Calculated properties

otherwise H-terminated Si(111), band of the rock of PH2 bonded to Si (one mode per cell) at the reacting site after the step PH3(g) → PH2* + H* (at two neighbouring top atoms (bare Si and bare Si)), lateral cell size 1.2 nm²
functional: r²SCAN+rVV10
remark: not checked against measurements; this method's intensities are noisy on Si and Ge, and weak ones by twofold or more; the product may have lower forms
infrared intensity (per cell, field normal to the surface): 0.0 km/mol

α-cristobalite SiO2(101) with 4.9 NH2 per nm², band of the twist of NH2 bonded to Hf and Si (mixed with the wag of NH2 bonded to Hf and Si; the lower in wavenumber of 2 such; one mode per cell) at the reacting site after the step N-H* + HfCl4 → N-HfCl3* + HCl, 1.6 nm² cell
functional: HSE06-D3(BJ)
remark: not checked against measurements; one of several forms of this termination; the product may have lower forms
infrared intensity (per cell, field normal to the surface): 55 km/mol